Calculated properties

CH₃CH₂OH(ad) → CH₃CH₂O(ad) + H(ad) on Cp/Mo(110) (Cp precoverage 2.3 × 10¹⁴ cm⁻²) (1.75 nm² cell) was studied in harmonic transition-state theory on optB88-vdW//rev-vdW-DF2 (remark: the same calculation in rev-vdW-DF2 missed its lab check on clean surfaces' barriers), where its log10 k_fwd (s⁻¹) at 200 °C equals 10.8, its log10 k_fwd (s⁻¹) at 300 °C equals 11.2, its log10 k_fwd (s⁻¹) at 400 °C equals 11.5 and its log10(k_rev/s⁻¹) at 300 °C, per site at unit coverages equals -3.2. the reaction Ir(C2H4)2(Cp)* → Ir(cyclo[CCHCHCHCH])(C2H4)2* + H* on Ir(111) was studied in harmonic transition-state theory on rev-vdW-DF2 (remark: this method missed its lab check on barriers; the barrier may be too low, as DFT didn't follow the whole path; no saddle, as the path falls straight to the products), where its log10 k_fwd (s⁻¹) at 200 °C equals 11.9, its log10 k_fwd (s⁻¹) at 300 °C equals 12.1 and its log10 k_fwd (s⁻¹) at 400 °C equals 12.3. Within harmonic transition-state theory on RPBE//rev-vdW-DF2, the reaction Ru(C6H6)(tmm)* → Ru(cyclo[CCHCHCHCHCH])(tmm)* + H* on Ru(0001) precovered with 10.1 O per nm² (1.59 nm² cell, tmm: trimethylenemethane) (remark: may be too fast, as any rise to the separated fragments isn't counted; the reactant is unbound in this method, so this means little) is found to have a log10 k_fwd (s⁻¹) at 200 °C of 2.6, a log10 k_fwd (s⁻¹) at 300 °C of 4.4 and a log10 k_fwd (s⁻¹) at 400 °C of 5.8. Within harmonic transition-state theory on r²SCAN+rVV10//rev-vdW-DF2, hydrogen loss from adsorbed H₂O₂ (H₂O₂* → OOH* + H*) on the Rh(111) slab carrying 1.9 preadsorbed C5H4Me groups per nm² (1.57 nm² cell) (remark: the same calculation in rev-vdW-DF2 missed its lab check on clean surfaces' barriers; the slab's lower magnetic state isn't used) is found to have a log10 k_fwd (s⁻¹) at 200 °C of 9.0, a log10 k_fwd (s⁻¹) at 300 °C of 9.6 and a log10 k_fwd (s⁻¹) at 400 °C of 10.1.